Computed values

Calculations on LiCaIn<sub>2</sub> (F-43m) with PET-MAD-S 1.6 (machine-learned potential) yield a bulk modulus of 37 GPa. Calculations on ordered In<sub>0.5</sub>Al<sub>0.5</sub>N (P4/mmm) with SCAN yield a cell volume per atom of 10.7 A^3/atom. Calculations on MnPtS<sub>4</sub> (P2/m) with rev-vdW-DF2 yield a crystallographic density D<sub>x</sub> of 5.886 g/cm3, an average nearest-neighbor distance of 2.349 angstrom, a length of lattice vector a of 5.118 angstrom, a b-axis length of 3.469 angstrom, a c-axis lattice parameter of 6.011 angstrom and a conventional unit-cell parameter β of 90.01 deg. Calculations on GaBPSb (P3m1) (-1.6% biaxial strain in the (10-10) plane) with DFT-LDA yield a c-axis lattice parameter of 6.125 angstrom, a crystallographic density D<sub>x</sub> of 5.336 g/cm3, an average nearest-neighbor distance of 2.116 angstrom, a minimum distance from Sb to its nearest neighbors of 2.263 angstrom, a longest Sb bond length in the first coordination shell of 2.279 angstrom and an ε<sub>⊥</sub> (normal to the (10-10) plane) of 0.675 %. With DFT (r2SCAN), we obtain for CoAg (Pm-3m) a total density of states (TDOS) at E<sub>F</sub> of 1.138 states/eV per atom, a mean Fermi speed of 3.133 10⁵ m/s, a spin polarisation near the Fermi level of -71.69 % and a maximum site-projected spin moment of 2.032 Bohr magnetons. Calculations on ordered Cd<sub>0.75</sub>Zn<sub>0.25</sub>Se (R-3m) with DFT (r2SCAN) yield a ΔH<sub>f</sub> of -0.62 eV per atom. Calculations on ordered Ge<sub>0.25</sub>Si<sub>0.75</sub> (P-4m2) with GW (G0W0@PBE) yield a calculated VBM–CBM gap of 0.87 eV. Calculations on Rb<sub>2</sub>WCl<sub>6</sub> (Fm-3m) with PET-OMat-S (machine-learned potential) yield a longitudinal sound speed in the polycrystalline material of 2.303 km/s, a transverse wave speed c<sub>T</sub> in a polycrystalline solid of 1.203 km/s and a Debye temperature from elastic constants of 128.8 K. Calculations on ordered Sn<sub>0.5</sub>Si<sub>0.5</sub>O<sub>2</sub> (F-43m) with AM05 (remark: without LO-TO splitting) yield a highest optical phonon frequency at Γ of 1055 cm^-1. Calculations on SrI<sub>2</sub> (Fm-3m) with GW (G0W0@PBE) yield a calculated smallest direct gap of 4.975 eV. Calculations on MgSnN2 (P3m1) with MACE-MPA-0 (machine-learned potential) yield a ΔH<sub>f</sub> of -0.30 eV per atom. Calculations on a 2D slab of Cd<sub>2</sub>ZnCl<sub>6</sub> (strained +1.2% along both in-plane axes) with PBE+D3 yield an IP of 7.99 eV. Calculations on CoB (Pnma) with DFT-LDA yield a longest B bond length in the first coordination shell of 2.109 angstrom. Calculations on HfVS<sub>4</sub> (P-3m1) with hybrid DFT (HSE06) yield a calculated VBM–CBM gap of 0.00 eV. Calculations on MoO<sub>3</sub> (Pna2<sub>1</sub>) (+1.5% shear, axes [001] and [010]) with DFT-LDA (remark: doubtful) yield a reciprocal of the direction-averaged inverse hole effective mass of 3.374 mₑ. With DFT (PBEsol), we obtain for IrRhAl2 (P4/mmm) (+1% biaxial strain in the (001) plane) a min. optical phonon freq. at Γ (imag. as negative) of 122.7 cm^-1. Calculations on Sr<sub>3</sub>Pb<sub>3</sub>Nb<sub>4</sub>S<sub>16</sub> (C2/m) with PET-OMAD-S (machine-learned potential) (remark: without LO-TO splitting) yield a highest optical phonon frequency at Γ of 475 cm^-1. Calculations on ZnPtO<sub>3</sub> (Cmcm) with mBJ (remark: doubtful) yield a reciprocal of the direction-averaged inverse hole effective mass of 1.787 mₑ. Calculations on SnSi<sub>2</sub> (Imma) with DFT (PBEsol) yield a cell volume per atom of 24.4 A^3/atom. Calculations on HfSnS<sub>4</sub> (Cmmm) ((001) in-plane biaxial strain of +2%) with PET-OMat-S (machine-learned potential) yield a cell volume per atom of 23.9 A^3/atom. With DFT-LDA, we obtain for In<sub>2</sub>GaYN<sub>4</sub> (Pm) (ε = +2% along [001], all other strain components zero) a calculated VBM–CBM gap of 0.54 eV. With MACE-MPA-0 (machine-learned potential), we obtain for SrPbRu<sub>2</sub>O<sub>6</sub> (Amm2) ((001) in-plane biaxial strain of +2.4%) a cell volume per atom of 13.0 A^3/atom. Experiment gives SnO2 (P42/mnm) a band gap of 3.6 eV (0 K). Calculations on rutile SnO<sub>2</sub> with GW (G0W0@PBEsol) yield a calculated smallest direct gap of 2.032 eV. With PET-MAD-S 1.6 (machine-learned potential), we obtain for PtAgCuAl (Pmmm) (-1% biaxial strain in the (001) plane) a cell volume per atom of 14.3 A^3/atom.